{"compound": "strontium nickelate(001) slab", "space_group": "Pnma", "system": "slab thickness = 10.7 Å", "method": "HSE", "remark": "doubtful", "calculated direct gap E_g,dir [eV]": 0.794}
{"compound": "B3 aluminum arsenide(110) slab", "system": "slab thickness = 16.1 Å", "experimental value": "bulk AlAs (F-43m): smallest direct gap 3.13 eV", "method": "HSE06@PBE", "calculated direct gap E_g,dir [eV]": 2.244}
{"compound": "Cs₂TeCl₄Br₂(101) slab", "space_group": "I4/mmm", "system": "slab thickness = 12.2 Å", "method": "r²SCAN", "calculated direct gap E_g,dir [eV]": 2.708}
{"compound": "CaBiO₂I(110) slab", "space_group": "Cmcm", "system": "slab thickness = 20.9 Å", "method": "HSE", "calculated direct gap E_g,dir [eV]": 3.940}
{"compound": "BaMg₃(0001) slab", "space_group": "P6₃/mmc", "system": "slab thickness = 5.4 Å", "method": "HSE", "remark": "doubtful", "calculated direct gap E_g,dir [eV]": 0.317}
{"compound": "ordered Hg₀.₅Zn₀.₅O", "space_group": "R3̄m", "method": "HSE", "calculated direct gap E_g,dir [eV]": 2.315}
{"compound": "TeSe(100) slab", "space_group": "P2₁2₁2₁", "system": "slab thickness = 9.5 Å", "experimental value": "bulk Se0.5Te0.5 (alloy, P3121): optical gap 0.75 eV (approximate, nominal composition, optical absorption)", "method": "HSE", "calculated direct gap E_g,dir [eV]": 1.048}
{"compound": "MgCdZn₂Te₄(112̄0) slab", "space_group": "P3m1", "system": "slab thickness = 4.4 Å", "method": "HISS", "calculated direct gap E_g,dir [eV]": 3.702}